At the LAK on r2SCAN geometries level, an O atom (neighbours Zn at 2.08 Å (which has 4 O), In at 2.16 Å (5 O), In at 2.17 Å (3 O), In at 2.28 Å (6 O); 3.81 Å from the defect) at an O vacancy holding one H (charge -1; as H on metal; the missing O was bonded to 2 In, 1 Ga and 1 Zn; nearest metals Zn at 1.8 Å, Ga at 1.9 Å, In at 2.0 Å, In at 2.6 Å and In at 3.8 Å) in InGaZnO4 (amorphous, low density, 5.24 g/cm³) (remark: such values missed their lab check; a learned potential made the glass; it may ionize in a larger cell; metals trap two of the electrons, and in HSE06 such forms are almost never as stable as charge +1) shows a quadrupole coupling C_Q of ¹⁷O of -2.39 MHz and a field-gradient asymmetry η of 0.75.